Calculated properties

With DFT (LDA), we obtain for CdHgMg4S6 (P3m1) a formation energy from the elements of -1.16 eV atom⁻¹.

Calculations on CNTi2W2 (I-4m2, No. 119) with DFT-r2SCAN yield an electronic density of states near the Fermi level (within about 0.2 eV) of 0.694 states/eV per atom, a direction-averaged Drude plasma frequency of 2.714 eV, a free-carrier plasma energy in the ab plane of 2.997 eV, a Drude plasma energy ħω_p along the c axis of 2.032 eV, a product of resistivity and electron mean free path, averaged over directions of 16.00 10⁻¹⁶ Ω m² and a ρλ perpendicular to the c-axis of 13.78 10⁻¹⁶ Ω m².